Calculated properties

| Compound | Symmetry | Case | Method | Result |
|---|---|---|---|---|
| Sc₂Ge₂Te₅ | P3̄m1 | (0001) biaxial strain, ε = +4.5% | rev-vdW-DF2 | a-axis lattice constant 4.356 Å; unit cell dimension c 16.49 Å; volumetric mass density 5.352 g/cm³; ⟨dNN⟩ 2.961 Å; shortest Te–neighbor distance in the first coordination shell 2.879 Å; longest Te–neighbour distance in the first coordination sphere 3.114 Å |
| KHS | P21/m | - | DFT (PBEsol) | V/N 22.1 Å³/atom |
| NaSn2AsBr2 | P-6m2 | - | SevenNet-l3i5 (machine-learned potential) | GH 8.14 GPa; isotropic Young's modulus in the Voigt–Reuss–Hill (VRH) scheme 22.18 GPa; elastic stiffness coefficient c11 36.53 GPa; elastic stiffness coefficient c12 20.06 GPa; elastic stiffness coefficient c13 19.31 GPa; elastic stiffness coefficient c33 55.27 GPa |
| FeB-type TiSi | Pnma | [010] axis strained uniaxially by -1% | DFT (PBEsol) | longest Si–neighbour distance in the first coordination sphere 2.751 Å; mean ε_trans 0.302 % |